Calculated properties

elementary step cyclo[C(CH2CH3)(SiI2)CHCHCHCH]* → cyclo[C(CH2CH3)(SiI)CHCHCHCH]* + I* on the Ni/Si-terminated NiSi(111) surface / optB88-vdW//rev-vdW-DF2 (remark: not checked against measurements) / reaction energy for separately adsorbed reactants and products -0.41 eV
surface reaction Al(CH3CH(CH2)CH3)2F(ads) → Al(CH3CH(CH2)CH3)F(ads) + CH3CH(CH2)CH3(ads) on NiAl(110) with mixed Al/Ni termination / RPBE//rev-vdW-DF2 (remark: this method puts whole depositions too far uphill) / reaction energy for separately adsorbed reactants and products 0.07 eV
dissociation of adsorbed SiHBr3 into SiHBr2* and Br* on Si-terminated C54 TiSi2(111) / r2SCAN+rVV10//rev-vdW-DF2 (remark: not checked against measurements) / reaction energy for separately adsorbed reactants and products -0.73 eV
a-Si3N4 slab terminated by NH2 (4.3 nm⁻²) and NH (4.3 nm⁻²), reaction Zr(NMe2)4 → ZrC8H24N4* (in which the surface's N-Si bond parts; Zr(NMe2)4 = tetrakis(dimethylamido)zirconium), 1.16 nm² periodic slab model / rev-vdW-DF2//r2SCAN+rVV10 (remark: not checked against measurements; its edge-sharing tetrahedra may be unusually reactive; one patch of a glass that a learned potential made; other bonds change too; the slab has a lower form) / adsorbed-product state energy with respect to the isolated reactants (with annealing of the surface) -1.78 eV
the reaction SiH4* + F* → SiH3* + HF* on Si-terminated tetragonal WSi2(112) / rev-vdW-DF2 (remark: not checked against measurements) / reaction energy for separately adsorbed reactants and products 0.91 eV
decomposition of the SiN adsorbate to N and Si adatoms on aluminum-terminated Al3Ta(110) / optB88-vdW//rev-vdW-DF2 (remark: not checked against measurements) / reaction energy for separately adsorbed reactants and products 0.92 eV
dissociation of adsorbed Al(C2H5)3Cl into adsorbed Al(C2H5)2Cl and C2H5 on the Al-terminated Al3Ti(110) surface / RPBE//rev-vdW-DF2 (remark: this method puts whole depositions too far uphill) / reaction energy for separately adsorbed reactants and products -0.19 eV
reaction CH3CC* + O* → CH2CC* + OH* on the Ru(0001) surface / optB88-vdW//rev-vdW-DF2 (remark: not checked against measurements) / reaction energy for separately adsorbed reactants and products 0.90 eV